Simulation summary

formula  symmetry  case  theory  remark  result
Rh₃Ir (111)  Pm-3m, cubic  film 8.8 angstroms in thickness  r²SCAN+SOC  -  work function 5.26 eV
ordered W₀.₅Mo₀.₅O₂  P-6m2, hexagonal  substitutional chromium impurity at the tungsten site, (0001)-oriented, in-plane biaxial strain of +2%, 1 of 4 sites doped  DFT-r2SCAN  doubtful: it includes the strain energy of another functional's geometry  substitution energy E_sub 1.21 eV
Ir3Zn  P-6m2  (11-20) surface, 6.8 Å film  DFT (LDA)  -  work function 4.69 eV
ZnGeH₆  R-3, rhombohedral  -  DFT-PBEsol  -  density of states within about 0.4 eV of the Fermi energy 0.117 states/eV per atom
ordered Ga₀.₂Al₀.₈As₀.₄Sb₀.₆  I-4m2, tetragonal  substitutional cadmium impurity at the gallium site, substituted fraction x = 1/5  DFT-r2SCAN  -  lattice parameter a 4.238 Å; cell length c 29.94 Å; avg. dopant–NN distance (4 neighbors) 2.660 Å; relative variation of the volume per atom 0.654 %
Ag₃Ni₂PtO₆ (010)  C2/m, monoclinic  film 13.5 angstroms in thickness  DFT-HSE06  doubtful: it includes the strain energy of another functional's geometry  surface formation energy 0.69 J m-2
ordered GaSe₀.₅S₀.₅  -  2D slab  vdW-DF2  -  electron affinity 4.26 eV
CuSr₂P₂O₈  C2/m, monoclinic  neutral vacant phosphorus site, simulation box of 26 atoms  DFT-r2SCAN  not the ground state  total magnetization of the cell 3 μ_B; largest local magnetic moment (spin contribution) 0.918 μ_B
ordered Sr₀.₅Ca₀.₅MoO₄  I-4m2, tetragonal  neutral vacant molybdenum site (site 2 of 2), simulation box of 36 atoms  DFT-PBEsol  -  total magnetization of the cell 6 μ_B; largest local magnetic moment (spin contribution) 1.365 μ_B
InTi₂  P6₃/mmc, hexagonal  -  SevenNet-0 (machine-learned potential)  -  G_VRH 20.93 GPa; E_VRH 59.26 GPa; single-crystal elastic constant C11 160.9 GPa; single-crystal elastic constant C12 115.2 GPa; single-crystal elastic constant C13 86.54 GPa; single-crystal elastic constant C33 158.4 GPa
ZnLaMg₂P₃  P6₃/mmc, hexagonal  substitutional arsenic impurity at the phosphorus site (3-fold site), substituted fraction x = 1/18  DFT-r2SCAN  -  substitution energy E_sub 0.06 eV
Nb3S4  P63/m  P substituting for S (6-fold site), 1 in 16  DFT-r2SCAN  -  lattice parameter a 9.578 Å; cell length c 3.434 Å; avg. dopant–NN distance (6 neighbors) 2.544 Å; relative variation of the volume per atom 0.042 %
Ag4Au2Cu  Immm  -  DFT-PBEsol  -  volume 16.0 Å³/atom
Cd5OS4  I-4m2  (100) surface, 8.1 Å film  SevenNet-0 (machine-learned potential)  doubtful: the cells may differ in a second way, such as a distortion that only some of them made, so their differences needn't come from the stated change  surface formation energy 0.35 J m-2
ScYN₂  R-3m, rhombohedral  -  r²SCAN+rVV10  -  calculated maximum bandgap in the neighbourhood of the Fermi energy 0.370 eV; calculated HOMO-LUMO gap 0.370 eV
CaMgF4  I41md  -  GAM  -  bulk elastic modulus 74 GPa